[DFT-PBEsol] double perovskite Ba2YSbO6, [110], [001] shear strain component = +6.75%: hole conductivity effective mass (directional harmonic mean) = 1.359 m₀, energy difference ΔE with respect to the unstrained lattice = 15.65 meV/atom, stress in shear = 5.013 GPa
[r²SCAN+D3(BJ)] C26H26Br2N2O3 (P-1, No. 2) (remark: doubtful): hole conductivity effective mass (directional harmonic mean) = 2.081 m₀
[DFT (LDA)] C16H30Si2 (P-1, No. 2), at 1.5 GPa: hole conductivity effective mass (directional harmonic mean) = 2.796 m₀
[SG4] In2ScBN4 (R3m, No. 160): hole conductivity effective mass (directional harmonic mean) = 0.582 m₀
[DFT-PBEsol] YbH4N2 (I41/amd, No. 141) (remark: 4f levels left out): hole conductivity effective mass (directional harmonic mean) = 0.926 m₀
[rSCAN] MgSe2 (Pa-3, No. 205), in the unit cell of MgTe2 (remark: doubtful): hole conductivity effective mass (directional harmonic mean) = 0.962 m₀
[DFT (LDA)] sulfurous anhydride (Aea2, No. 41), at 3 GPa: hole conductivity effective mass (directional harmonic mean) = 1.305 m₀
[MS-PBEl] SrHOCl (P63mc, No. 186) (remark: doubtful): hole conductivity effective mass (directional harmonic mean) = 6.729 m₀
[DFT-r2SCAN] Ga4Al3P3As4 (Imm2, No. 44): hole conductivity effective mass (directional harmonic mean) = 0.259 m₀
[r²SCAN+D3(BJ)] CFN (P4/nmm, No. 129) (remark: doubtful): hole conductivity effective mass (directional harmonic mean) = 2.606 m₀
[DFT-PBEsol] CuGaSi2O6 (R3, No. 146), at 5 GPa (remark: doubtful): hole conductivity effective mass (directional harmonic mean) = 4.026 m₀
[DFT-PBEsol] In4AlP3As2 (Imm2, No. 44): hole conductivity effective mass (directional harmonic mean) = 0.325 m₀, Hill shear modulus = 32.12 GPa, E_VRH = 82.79 GPa, Poisson's ratio (Hill) = 0.289, hardness (Vickers, empirical estimate) = 4.850 GPa